Calculated properties

At the r²SCAN+rVV10 level, orthorhombic AlBa2ScSe5 [Cmc21, #36] shows a V_zz(Sc) of 1.23 ×10²¹ V/m², an electric field gradient asymmetry η at the scandium nucleus of 0.68, a magnitude of e²qQ/h at the Sc site of 6.56 MHz, a highest-frequency Sc NQR line of 1.34 MHz, a V_zz(Al) of -1.38 ×10²¹ V/m² and an electric field gradient asymmetry η at the aluminum nucleus of 0.63.
According to r²SCAN+rVV10, Mg2InBi [P4/mmm] has a V_zz(Mg) of -0.14 ×10²¹ V/m², an electric field gradient asymmetry η at the magnesium nucleus of 0.59, a magnitude of e²qQ/h at the Mg site of 0.694 MHz, a highest-frequency Mg NQR line of 0.196 MHz, a V_zz(In) of -7.27 ×10²¹ V/m² and an electric field gradient asymmetry η at the indium nucleus of 0.00.